Simulation summary

With r²SCAN+rVV10, we obtain for wurtzite AlN ((0001) film at +2% biaxial strain, single domain) (remark: not checked against measurements) a piezoelectric constant e33 of 1.90 C/m², a piezoelectric constant e31 of -0.49 C/m², a piezoelectric constant e15 of -0.18 C/m² and a piezoelectric constant e31,f of a clamped film of -1.10 C/m².

With r²SCAN+rVV10, we obtain for the etch step (*O)SiF3 + MeOH(g) → *OH + SiF3(OCH3)(g) (MeOH breaking the last Si-O back bond; once the site has reacted with 1 HF) on α-quartz SiO2(0001) with 9.7 geminal silanols per nm² (1.44 nm² cell) a highest occupied level of the slab (after the step, with any gaseous product gone, relative to vacuum) of -7.61 eV, a lowest unoccupied level of the slab (after the step, with any gaseous product gone, relative to vacuum) of -1.39 eV and a change in the cell's outward dipole (after the step, with any gaseous product gone, from the surface before the step) of 0.47 e Å.

Calculations on the reaction Al(Me-amd)Cl2* → Al(Me-amd)Cl* + Cl* on Al/Ir-terminated IrAl(110) (Me-amd: N,N'-dimethylacetamidinate) with RPBE//rev-vdW-DF2 (remark: this method puts whole depositions too far uphill) yield a reaction energy (each species adsorbed separately) of 0.10 eV.

With scalar-relativistic Hartree-Fock, we obtain for an isolated pair of neutral Zn and Pt atoms (lowest electronic state found, relative to the separate atoms) (remark: not checked against measurements) an interaction energy (0.8 Å apart) of 467.7 eV and an interaction energy (0.9 Å apart) of 284.5 eV.

Calculations on the reactant complex of the gas-phase oxygen transfer RhCl3 + N2O → RhOCl3 + N2 (spin multiplicity 1) with PBE0-D3(BJ)//ωB97X-D3(BJ) (remark: not checked against measurements; a ground state's spin is unsure) yield an enthalpy at 298 K relative to the separated reactants of -36.0 kJ/mol.

Calculations on C on O's site next to Sr on Hf's site in monoclinic HfO2 (P21/c) (charge +4, at a 3-fold site of O, C1 symmetry) with r2SCAN yield a mean distance from C to 3 O neighbours (for the defect's C) of 1.284 Å and a net spin moment of 0 μB.

Calculations on HCOO on CO-precovered Rh(111) (6.0 CO/nm²) (1.01 nm² of surface per periodic cell) with rev-vdW-DF2 yield a shortest bond from adsorbate O to surface Rh of 2.07 Å, a O-C bond length within the adsorbate of 1.27 Å and a C-H bond length within the adsorbate of 1.10 Å.

Calculations on H2 adsorbed on Cu2O(100) with 5.6 bridging OH per nm² (a model of copper's native oxide), carrying the product of RuCp2 → C10H9Ru* + H* (by C-H scission, and then H2O leaves to the gas, taking the surface's OH with it) (cell footprint 1.43 nm²) with transition-state theory on rev-vdW-DF2//r²SCAN+rVV10 (remark: not checked against measurements; the precursor's own reaction is doubtful) yield a log10 of the rate constant of molecular desorption in s⁻¹ (150 °C) of 12.7, a log10 of the rate constant of molecular desorption in s⁻¹ (250 °C) of 12.7, a log10 of the rate constant of molecular desorption in s⁻¹ (350 °C) of 12.6 and a log10 of the rate constant of molecular desorption in s⁻¹ (450 °C) of 12.6.

Calculations on O-site N in amorphous In-Zn mixed oxide ([In]:[Zn] = 1:3) (where the host O atom was bonded to Zn at 1.93, 1.96 and 2.19 Å and to In at 2.17 Å) with HSE06 (relaxed in HSE06) (remark: a learned potential made the glass; not checked against measurements, and a related check on crystals missed; the RPA puts such levels lower in energy; one site in one model) yield a transition level below conduction band (+1/-1) of 0.45 eV.

Calculations on a Hf atom (in C7H14HfN3; bonded to 3 N and 5 C, and to N of the surface) of the adsorbed product of the step N-Hf(C5H5)(NMe2)2* + N2H4 → N-Hf(C5H5)(NMe2)(NHNH2)* + HNMe2 (earlier: HfCp(NMe2)3 binds at N-H and loses NMe2 as HNMe2) on (0001) face of beta-Si3N4 bearing 6.0 NH2 and 6.0 NH species per square nanometre (surface coverage 0.67 nm⁻²) with r²SCAN on r²SCAN+rVV10 geometries (remark: the product may have lower forms) yield a Bader charge of Hf (ground state) of 2.33 e, a Bader charge of Hf (with the core hole, counting its charge) of 2.31 e and an adsorbate's gain of Bader electrons with the core hole (which overstates the charge transfer) of 0.29.

Calculations on the ligand transfer F* + SiCl4 → Cl* + SiFCl3, which hands Cl to a top Ga atom (originally bonded to 3 F and 2 O; already with 2 Cl in place of as many F) on fluorinated (010)-oriented beta-phase Ga2O3, fluorine areal density 11.6×10¹⁴ cm⁻² (simulation cell with a 1.37 nm² cross-section parallel to the surface) with rev-vdW-DF2//r²SCAN+rVV10 (remark: r2SCAN+rVV10 missed its lab check on barriers; the surface is metastable, as it has a lower form) yield an activation barrier (from the adsorbed state) of 2.13 eV, a transition-state energy (relative to the separated reactants) of 1.64 eV and an overall barrier (largest rise from any state to a later one, desorption included) of 2.13 eV.

Calculations on the recoil ejection of Si from the surface of clean Si0.5Ge0.5(100) with the p(2×2) buckled-dimer reconstruction (kick 50° from the outward normal at a random open azimuth to the Si atom, which has 3 Si-Ge bonds to the surface and lies 0.88 Å below the highest atom, 1.22 nm² cell at 0 K, one trajectory after a recoil of 7.029 eV) with r²SCAN molecular dynamics yield a magnetic moment within the Si's atomic spheres (at 12.16 fs) of 0.00 μB, a magnetic moment within the Si's atomic spheres (at 22.95 fs) of 0.10 μB, a magnetic moment within the Si's atomic spheres (at 34.53 fs) of 0.12 μB, a magnetic moment within the Si's atomic spheres (at 47.98 fs) of 0.26 μB, a magnetic moment within the Si's atomic spheres (at 64.67 fs) of 0.47 μB and a magnetic moment within the Si's atomic spheres (at 87.41 fs) of 0.53 μB.

With rev-vdW-DF2, we obtain for the reaction 1/2 [RuF5]2(g) + 5/2 H2(g) → Ru(s) + 5 HF(g) (remark: this method missed its lab check, putting depositions too far uphill) an electronic reaction energy of -3.47 eV, a reaction free energy with each gas at 1 bar (200 °C) of -4.71 eV, a reaction free energy with each gas at 1 bar (300 °C) of -5.02 eV and a reaction free energy with each gas at 1 bar (400 °C) of -5.33 eV.

Calculations on MoO((CH3)3CN) on Mo(111) with rev-vdW-DF2 yield a net Bader charge on the adsorbate of -1.40 e, a work function change on adsorption (one adsorbate per 1.2 nm²) of -0.55 eV and a highest harmonic wavenumber of the adsorbate of 2999 cm-1.

With HSE06, we obtain for interstitial O near the Al2O3/GaN(0001) interface (3.1 Å into the amorphous Al2O3 from interface 1, the Ga face, (0001), of GaN against Al2O3, bonded to 2 Al + 1 O at charge 0, bonded to 3 Al at charge -2) (remark: one site in one model; this method missed its lab check; includes rebonding) a mass-weighted displacement ΔQ between the charge states (0/-2) of 10.4 amu^½ Å.

With PBE0-D3(BJ), we obtain for the gas-phase reaction Ge(iBu)4 → GeH(iBu)3 + Me2C=CH2 a magnitude of the transition state's imaginary frequency of 921 cm-1, a C-H distance in the transition state (breaking bond) of 1.387 Å, a Ge-C distance in the transition state (breaking bond) of 2.428 Å and a Ge-H distance in the transition state (forming bond) of 1.724 Å.

With r2SCAN, we obtain for a Zn atom (neighbours O at 1.85 and 2.00 Å; nearest metal Ga at 2.71 Å; 2.17 Å from the defect) with the most spin in its sphere at an O vacancy (charge +1; the missing O was bonded to 2 Ga and 1 Zn; nearest metals Ga at 1.9 Å, Zn at 2.2 Å, Ga at 2.9 Å, Ga at 3.0 Å and Ga at 3.6 Å) in amorphous Ga-Zn oxide (Ga:Zn = 1:1) (remark: a learned potential made the glass; this form is never the stable one in HSE06) a net s spin on the atom (in its PAW sphere) of 0.081 electrons, a net p spin on the atom (in its PAW sphere) of 0.067 electrons and a net d spin on the atom (in its PAW sphere) of 0.001 electrons.

With ωB97X-D3(BJ), we obtain for gaseous SiF4(thf)⁻ (doublet, in loosely held pieces, anion of: tetrafluoro(tetrahydrofuran)silicon) (remark: the ion is at best metastable) a zero-point energy of 3.514 eV.

Calculations on a free neutral Ti atom (lowest spin-unrestricted state found) with scalar-relativistic r²SCAN (remark: r2SCAN's free Ti atom has a configuration that isn't the lowest in CCSD(T)) yield a net number of unpaired spins of 4 and a highest occupied orbital energy of -2.77 eV.

Calculations on the gas-phase reaction CoCp(CO) + Si(CH3)(OSiH3)3 → Co(Si(OSiH3)3)(CH3)Cp(CO) (second reactant: a molecular model of a methyl; surface modeled: a low-k organosilicate) with ωB97X-D3(BJ) (remark: a species has a lower, rearranged form; a species is a high-lying singlet, not what would really form) yield a reaction entropy at 298 K and 1 bar of -220.5 J/(mol K) and a zero-point contribution to the reaction enthalpy of 11.2 kJ/mol.

With HSE06 (relaxed in HSE06) + transition-state theory with r²SCAN prefactors, we obtain for H interstitial in 1:1:2 (In:Ga:Zn) amorphous In-Ga-Zn oxide (number of atoms: 162, sample index: 1) (remark: a learned potential made the glass; the activation energy is too high, to judge by measurements) an activation energy of the defect's diffusivity (charge +1, 100 to 400 °C) of 1.20 eV and a log10 of the diffusivity's Arrhenius prefactor in cm²/s (charge +1, 100 to 400 °C) of -1.6.

With scalar-relativistic CCSD(T), we obtain for the ruthenium–gold neutral-atom pair in isolation (classical trajectories on the repulsive branch of the lowest potential curve found, at the stated c.m. energy) (remark: not checked against measurements) a momentum-transfer cross section (at 100 eV) of 5.23 Å².

Calculations on the mean line of the regular Si atoms inside the amorphous SiO2 in a stack of SiO2 on the (001) surface of relaxed Si0.5Ge0.5 with PBEsol ΔSCF on HSE06 geometries (remark: one small model of the interface; the alloy is an ordered stand-in; includes this model's interface dipole) yield a core-level Si 2p binding energy (from the valence band maximum of Si0.5Ge0.5, calibrated to one measured line) of 103.89 eV.

Calculations on the SiON wet-etch step in which OH⁻ cleaves the Si-O bond of the model cluster SiF3-OSi(NH2)3 in water (1 M etchant, 3 more waters treated explicitly, associative channel) with ωB97M-V/C-PCM//B3LYP-D4 (remark: this method missed its lab check; the change with temperature is unreliable) yield a log10 of the Eyring rate per bond in s⁻¹ (80 °C, 1 mol/L of etchant) of 3.8.